Formula, Case, Functional, B 2s character of the added electron's orbital in the geometry-optimised anion [%], I 5p character of the added electron's orbital in the geometry-optimised anion [%], B 2p character of the added electron's orbital in the geometry-optimised anion [%], O 2p character of the added electron's orbital in the geometry-optimised anion [%], Fraction of the relaxed anion's excess-electron orbital outside the occupied free-atom shells [%], √⟨r²⟩ of the excess-electron orbital at the anion's equilibrium structure [Å]
gaseous BOI, name: iodooxoboron, ωB97M-V//ωB97X-D3(BJ), 36, 34, 14, 8, 7, 2.1